Computed values

* AlAs(110) contacted by Os: r²SCAN with HSE06 band edges (remark: this method failed a lab check: a barrier's change between two contacts on one III–V crystal; this method failed a lab check: a barrier's change between two nitrides or other such compounds on Si or Ge) Schottky barrier to the conduction band 0.887 eV, Schottky barrier to the valence band 1.11 eV
* Bi3Se4(0001) on top of MoO3(100): r²SCAN+rVV10 with HSE06 band edges (remark: this method failed a lab check: a barrier's change between two metals on one substrate) Schottky barrier to the conduction band 0.286 eV, Schottky barrier to the valence band 2.92 eV
* monolayer GaSe on Mg(10-10): r²SCAN+rVV10 with HSE06 band edges (remark: this method failed a lab check: a barrier's change between two contacts, against spectra) Schottky barrier to the conduction band 0.448 eV, Schottky barrier to the valence band 2.54 eV
* Sr(0001) on top of BAs(110): r²SCAN+rVV10 with HSE06 band edges (remark: this method failed a lab check: a barrier's change between two metals on one substrate) Schottky barrier to the conduction band 1.31 eV, Schottky barrier to the valence band 0.444 eV
* Ta2Se3(10-1) on top of NaH(100): r²SCAN+rVV10 with HSE06 band edges (remark: this method failed a lab check: a barrier's change between two metals on one substrate) Schottky barrier to the conduction band 2.59 eV, Schottky barrier to the valence band 2.31 eV
* Co2Si(100) on top of B(01-12): r²SCAN+rVV10 with HSE06 band edges (remark: this method failed a lab check: a barrier's change between two metals on one substrate) Schottky barrier to the conduction band 1.41 eV, Schottky barrier to the valence band 0.639 eV
* PtIn2(111) on top of hexagonal Si3N4(10-10), lattice match 2: r²SCAN+rVV10 with HSE06 band edges (remark: this method failed a lab check: a barrier's change between two metals on one substrate) Schottky barrier to the conduction band 4.11 eV, Schottky barrier to the valence band 1.68 eV
* Ti3Al(20-21) on top of cubic CuI(110): r²SCAN+rVV10 with HSE06 band edges (remark: this method failed a lab check: a barrier's change between two metals on one substrate) Schottky barrier to the conduction band 1.16 eV, Schottky barrier to the valence band 1.40 eV
* Zr3Te(100) on top of cubic ZnS(110): r²SCAN+rVV10 with HSE06 band edges (remark: this method failed a lab check: a barrier's change between two metals on one substrate) Schottky barrier to the conduction band 1.43 eV, Schottky barrier to the valence band 1.98 eV
* Fm-3m LuS(100) on Fm-3m NaCl(100), fit 2: r²SCAN+rVV10 with HSE06 band edges (remark: this method failed a lab check: a barrier's change between two metals on one substrate) Schottky barrier to the conduction band 0.770 eV, Schottky barrier to the valence band 5.92 eV
* tetragonal YSi2(001) on top of SrHfO3(010): r²SCAN+rVV10 with HSE06 band edges (remark: this method failed a lab check: a barrier's change between two metals on one substrate) Schottky barrier to the conduction band 2.15 eV, Schottky barrier to the valence band 3.59 eV
* SrNbO3(010) on top of SrHfO3(010): r²SCAN+rVV10 with HSE06 band edges (remark: this method failed a lab check: a barrier's change between two metals on one substrate) Schottky barrier to the conduction band 1.03 eV, Schottky barrier to the valence band 4.71 eV
* Im-3m K(110) on P42/mnm ZnF2(100): r²SCAN+rVV10 with HSE06 band edges (remark: this method failed a lab check: a barrier's change between two metals on one substrate) Schottky barrier to the conduction band 0.370 eV, Schottky barrier to the valence band 5.78 eV
* RhSi(100) on top of Zr3GeO8(101): r²SCAN+rVV10 with HSE06 band edges (remark: this method failed a lab check: a barrier's change between two metals on one substrate) Schottky barrier to the conduction band 1.92 eV, Schottky barrier to the valence band 3.80 eV
* WSi2(001) on top of BAs(100): r²SCAN+rVV10 with HSE06 band edges (remark: this method failed a lab check: a barrier's change between two metals on one substrate) Schottky barrier to the conduction band 1.33 eV, Schottky barrier to the valence band 0.427 eV
* Ir(110) on top of BeS(110): r²SCAN+rVV10 with HSE06 band edges (remark: this method failed a lab check: a barrier's change between two metals on one substrate) Schottky barrier to the conduction band 1.89 eV, Schottky barrier to the valence band 2.19 eV